Calculated properties

Within PBEsol on HSE06 geometries, Al on Zr's site next to a vacancy of O in HfZrO4 (space group Pc) (polar orthorhombic phase, Hf and Zr in alternate (001) planes, charge 0, spin 1/2, on the O site with 2 Hf and 2 Zr at a mean 2.19 Å, about C1 symmetry, nucleus: O with 2 Hf at 2.06 to 2.07 Å and 1 Zr at 2.17 Å, 5.12 Å from the atom with the most spin) is found to have an isotropic hyperfine parameter a for ¹⁷O of -7.65 MHz, an anisotropic ¹⁷O hyperfine coupling constant b (A∥ = a + 2b) of -2.00 MHz, a ¹⁷O NQCC of 1.71 MHz and a Voronoi spin population of the atom of 0.014 electrons.

gaseous TaCl5(CO) (name: carbonylpentachlorotantalum) was studied in G0W0@ωB97X-D3(BJ)//ωB97X-D3(BJ) (remark: not checked against measurements), where its ionisation energy of occupied level 1, counted from the highest, degenerate levels grouped equals 11.0 eV, its ionisation energy of occupied level 2, counted from the highest, degenerate levels grouped equals 11.8 eV, its ionisation energy of occupied level 3, counted from the highest, degenerate levels grouped equals 11.9 eV, its ionisation energy of occupied level 4, counted from the highest, degenerate levels grouped equals 13.1 eV, its ionisation energy of occupied level 5, counted from the highest, degenerate levels grouped equals 13.7 eV and its ionisation energy of occupied level 6, counted from the highest, degenerate levels grouped equals 13.8 eV.

Within LAK + defect scattering theory, the oxygen-vacancy pair (Oᵢ–V_Si) in orthorhombic hafnium disilicide (HfSi₂) (space group #63) (vacancy on the 4c Si site whose nearest neighbor is Si at 2.58 Å) (remark: not checked against measurements) is found to have an average residual resistivity per at.% over crystal directions, dilute limit of 53.2 μΩ cm per at.%.

Interstitial B in ScAl (space group Pm-3m) (most stable site, B next to 2 Al and 4 Sc, B taken from B2H6 with release of H2) was studied in PBEsol on rescaled r2SCAN geometries (remark: not checked against measurements), where its solution energy E_sol excluding zero-point energy equals 1.15 eV and its E_sol incl. r2SCAN ZPE equals 0.83 eV.

Within DD-PBE0 on HSE06 geometries, the boron-magnesium pair (B_Si–Mg_Si) in 4H-carborundum (4H polytype, charge 0, spin 3/2, on the quasi-cubic site of Si and the quasi-cubic site of Si, about C1 symmetry, nucleus: Si with 4 C at 1.85 to 1.88 Å, 5.08 Å from the atom with the most spin) (remark: the ground state is unsure; the isotropic part lacks core polarization) is found to have an isotropic ²⁹Si hyperfine parameter A_iso of 8.90 MHz and an anisotropic HF interaction constant b for ²⁹Si (defined by A∥ = a + 2b) of -0.39 MHz.

Within ωB97X-D3(BJ), the transition state for the gas-phase protolysis reaction Al(CH₃)ClF + HF → AlClF₂ + CH₄ (singlet path) is found to have a d(H–C) of the forming bond of 1.59 Å and a H–C Mayer bond order (forming bond) of 0.28.

The adsorbed product of the step O-H* + O-POCl2* → (O)2POCl* + HCl (earlier: POCl3 binds at O-H and loses Cl as HCl) on a-SiO₂ with OH coverage of 4.1 nm⁻² (coverage 0.69 per nm²) was studied in r2SCAN on r2SCAN+rVV10 geometries (remark: one small patch, and a learned potential made the glass; the surface is metastable, as it has a lower form; the product may have lower forms), where its adsorbate-induced VL shift vs. the surface before adsorption equals 0.19 eV.

The mean spectrum of 8 random O atoms in a-In–Ga–Zn–O with cation ratio In:Ga:Zn = 3:1:2 (defect-free, quenched sample 7, 1 eV broadening, energy scale calibrated to ZnO's measured peak) was studied in r2SCAN with half a core hole (remark: not checked against measurements; a learned potential made the glass), where its O K-edge σ_abs at peak 1 of 2 equals 0.94 Mb and its X-ray absorption cross-section σ at the 2nd of 2 O K-edge peaks equals 0.94 Mb.

gaseous RhCl2 (name: rhodium dichloride) was studied in binary-encounter-Bethe (BEB) theory on G0W0 levels//ωB97X-D3(BJ) (remark: not checked against measurements), where its peak electron-impact TICS equals 12.5 Å² and its electron energy at the ionization cross section maximum equals 72 eV.

Within optB88-vdW//rev-vdW-DF2, Al(CH3CH(CH2)CH3)3 adsorbed on Al-terminated θ-CuAl2(001) precovered with 1.1 iPr-amd per nm² (1.83 nm² cell, iPr-amd: N,N'-diisopropylacetamidinate) (remark: the same calculation in rev-vdW-DF2 missed its lab check on clean surfaces; an adsorbed state may be short-lived) is found to have an adsorption energy E_ads (negative = bound) of -1.21 eV.

Within HSE06, the carbon-zirconium pair (C_Al–Zr_Al) in corundum (aluminum(III) oxide) (charge +1, spin 1/2, about C3 symmetry, nucleus: O with 2 Al at 1.77 to 1.80 Å and 1 Zr at 2.00 Å, 2.66 Å from the atom with the most spin, mean of 3 alike) (remark: this charge is never the stable one) is found to have a p-orbital spin population in the atom's PAW sphere of 0.012 electrons.

Within rev-vdW-DF2, the reaction 6 W(s) + (CH3)3CNH2(g) → W2N(s) + 4 WC(s) + 11/2 H2(g) (remark: not checked against measurements) is found to have a reaction energy without zero-point or thermal corrections of -0.35 eV, a free energy of reaction, ΔG_r, at 200 °C and a partial pressure of 1 bar for each gas of -3.87 eV, a free energy of reaction, ΔG_r, at 300 °C and a partial pressure of 1 bar for each gas of -4.34 eV and a free energy of reaction, ΔG_r, at 400 °C and a partial pressure of 1 bar for each gas of -4.81 eV.